crystal & symmetry & system & functional & remark & electron affinity χ [eV] \\
\hline
ordered PtS$_{1.5}$Se$_{0.5}$ & Cm & 2D form, thickness of 2 layers & r2SCAN+D3(BJ) & doubtful & 5.14 \\
F$_{12}$MnTa$_2$ & P$\bar{1}$ & 2D form, thickness of 2 layers & HSE06 & - & 3.60 \\
HfN$_2$OZr & I4mm & (100) surface, thickness t = 6.0 Å & HSE06 & - & 1.75 \\
InS$_3$Sc & - & neutral missing sulfur atom (VS) (next to 1 In and 2 Sc) in a sheet, 20-site supercell & BLYP & doubtful & 4.41 \\
Cs$_2$Se$_4$Sn$_2$Sr & C2/m & (010) surface, thickness t = 6.3 Å & PBEsol+D3 & doubtful: the cells may differ in a second way, such as a distortion that only some of them made, so their differences needn't come from the stated change & 2.71 \\
CsCo3O6 & C2/m & (010) surface, 8.4 Å film & HSE06 & - & 4.71 \\
Ag$_2$GeHgS$_2$Se$_2$ & Fmm2 & (110) surface, thickness t = 11.5 Å & r2SCAN & - & 5.05 \\
SrVCoP2 & I-4m2 & (100) surface, 3.8 Å film & HSE06 & doubtful & 3.52 \\
AgAsO$_4$Zn & I$\bar{4}$ & (100) surface, thickness t = 12.4 Å & TASK & - & 4.24 \\
Hf2Pt2S3Se5 & - & sheet & TASK & doubtful & 4.74 \\
Br$_6$Ca$_2$Mn & C2/m & 2D form, 1L & HSE12s & - & 2.55 \\
LiNaSe$_2$Zn & C2/m & (010) surface, thickness t = 8.1 Å & PBEsol & - & 2.99 \\
La$_3$NPSb & P2$_1$/m & (110) surface, thickness t = 11.5 Å & r2SCAN & - & 2.93 \\
ordered Sn$_{0.5}$Ge$_{0.25}$Si$_{0.25}$ & P2$_1$/m & (001) surface, 20.9 Å layer with hydrogen surface passivation & r2SCAN+rVV10 & - & 4.06 \\
Al$_2$BaS$_4$ & I422 & (100) surface, thickness t = 11.5 Å & PBEsol+D3(BJ) & - & 2.76 \\
IO$_6$RhSr & P312 & (11$\bar{2}$0) surface, thickness t = 5.2 Å & PBEsol & - & 4.77 \\
Ga$_3$InSSe$_3$ & - & substitutional zinc impurity at the gallium site (ZnGa) (next to 1 In, 1 S and 2 Se) in a sheet, 1 in every 12 substituted & r2SCAN & doubtful & 5.49 \\
CaGeMg & Pnma & (100) surface, thickness t = 18.5 Å & MS-PBEl & - & 1.84 \\
PbHfO3 & C2/m & (110) surface, 7.5 Å film & PBEsol & - & 2.44 \\
ordered Sr$_{0.2}$Ca$_{0.8}$O & C2/m & (010) surface, thickness t = 6.8 Å & HISS & - & 1.01 \\
LiMgCl2Br & P21/m & (001) surface, 9.0 Å film & r2SCAN & - & 2.60 \\
Cu$_2$S$_3$SiTeZn & Cm & (010) surface, thickness t = 11.3 Å & LDA & - & 3.84 \\
BiSe$_3$Sn & P2$_1$/m & (010) surface, thickness t = 4.0 Å & PBEsol & - & 4.59 \\
NbO$_5$V & P4/nmm & (100) surface, thickness t = 13.5 Å & r2SCAN & - & 5.72 \\
ordered SrSe$_{0.8}$Te$_{0.2}$ & I4/m & (001) surface, thickness t = 12.6 Å & BEEF-vdW & - & 2.48 \\
Sn3TeSe8 & R-3m & sheet, 2 layers & HSE06+D3(BJ) & doubtful: this k-mesh is coarse for a metal & 5.27 \\
MgHf2O5 & Cmcm & (010) surface, 10.3 Å film & r2SCAN & - & 3.37 \\
LaS$_6$Y$_3$ & P2$_1$/m & (010) surface, thickness t = 6.0 Å & HSE06 & - & 3.41 \\
CaZnPH & P63mc & (11-20) surface, 6.0 Å film & r2SCAN+rVV10 & - & 3.06 \\
Al$_4$AsInP$_4$ & R3m & (11$\bar{2}$0) surface, thickness t = 7.9 Å & PBEsol & - & 4.34 \\
tetragonal ClOY & - & (100) surface, thickness t = 5.8 Å & HSE06@PBE & - & 1.76 \\
BaHAt & P4/nmm & (100) surface, 9.4 Å film & r2SCAN & - & 1.40 \\